Crystal, Symmetry, System, Functional, Remark, Result
ZrTi₂H₃, Pm, "vanadium atom occupying a Ti lattice site (site 2 of 2), 1/8 substitution", GGA-PBE, -, average DOS within approximately ±0.4 eV of the Fermi level 0.689 states/eV per atom
(010)-oriented HfCoNiSi₂ surface, C2/m, 3.7 Å thin film, r2SCAN meta-GGA, doubtful, average DOS within approximately ±0.2 eV of the Fermi level 0.698 states/eV per atom
alpha-AgF2, Pbca, -, r2SCAN+D3(BJ), -, average DOS within approximately ±0.4 eV of the Fermi level 0.505 states/eV per atom
GeBiSbTe4, -, "neutral Ge vacancy in a sheet, 28-atom cell", GGA-PBEsol, doubtful, vacuum work function 5.22 eV